DFT results

* chromium monotelluride in P3̄m1, no. 164: r2SCAN+rVV10 energy of formation -0.2 eV/atom